Calculated properties

## tetragonal YSe (yttrium monoselenide) [I4/mmm, No. 139], neutral missing Y atom, biaxial ε∥ = -2% on (001), 32 atoms/cell
DFT-PBEsol results
mean radial shift ⟨Δr⟩ of the defect's first neighbours (negative if inward): -0.086 Å
greatest distance moved by any host atom: 0.101 Å

## rhombohedral antimony telluride, neutral missing Sb atom, 35-site supercell
r2SCAN+D3(BJ) results
mean radial shift ⟨Δr⟩ of the defect's first neighbours (negative if inward): -0.040 Å
greatest distance moved by any host atom: 0.172 Å

## monoclinic GeSi2C2Sn [Cm, No. 8], neutral Sn antisite on the Ge site, 36-site supercell
DFT-r2SCAN results
mean radial shift ⟨Δr⟩ of the defect's first neighbours (negative if inward): 0.119 Å
greatest distance moved by any host atom: 0.139 Å

## wurtzite AlN [P63mc], neutral Al vacancy, 36-atom cell
DFT-PBE results
mean radial shift ⟨Δr⟩ of the defect's first neighbours (negative if inward): 0.201 Å
greatest distance moved by any host atom: 0.222 Å

## orthorhombic ordered Si0.5Ge0.5 [Imm2, No. 44], neutral Ge antisite on the Si site, 32-site supercell
DFT-PBEsol results
mean radial shift ⟨Δr⟩ of the defect's first neighbours (negative if inward): 0.040 Å
greatest distance moved by any host atom: 0.047 Å

## rhombohedral InSc2YN4 [R3m, No. 160], neutral In antisite on the Y site, 32-site supercell
DFT-PBEsol results
mean radial shift ⟨Δr⟩ of the defect's first neighbours (negative if inward): 0.003 Å
greatest distance moved by any host atom: 0.034 Å

## orthorhombic ordered W0.25Mo0.75S2 [Pmm2, No. 25], neutral missing Mo atom (site 2 of 3), 24-site supercell
PBE+D3(BJ) results
mean radial shift ⟨Δr⟩ of the defect's first neighbours (negative if inward): -0.006 Å
greatest distance moved by any host atom: 0.050 Å

## orthorhombic Sn3HfO8 [Pmmm, No. 47], neutral missing Sn atom (site 1 of 3), 24-site supercell
DFT-PBE results
mean radial shift ⟨Δr⟩ of the defect's first neighbours (negative if inward): 0.125 Å
greatest distance moved by any host atom: 0.132 Å

## MgSc [R-3m], neutral Mg vacancy, 32-atom cell
DFT-PBEsol results
mean radial shift ⟨Δr⟩ of the defect's first neighbours (negative if inward): -0.018 Å
greatest distance moved by any host atom: 0.021 Å

## BeFeNiSi [F-43m], neutral Be-on-Ni antisite, 32-atom cell
DFT-PBEsol results
mean radial shift ⟨Δr⟩ of the defect's first neighbours (negative if inward): -0.029 Å
greatest distance moved by any host atom: 0.037 Å

## monoclinic ordered Sn0.5Si2.5N4 [Pm, No. 6], neutral missing Si atom (site 4 of 5), 28-site supercell
DFT-r2SCAN results
remark: doubtful: the cell, or its vacuum, may be too small for this result
mean radial shift ⟨Δr⟩ of the defect's first neighbours (negative if inward): 0.503 Å
greatest distance moved by any host atom: 0.848 Å

## InGaZnO4 [R3m], neutral In vacancy, 28-atom cell
DFT-PBEsol results
mean radial shift ⟨Δr⟩ of the defect's first neighbours (negative if inward): 0.206 Å
greatest distance moved by any host atom: 0.280 Å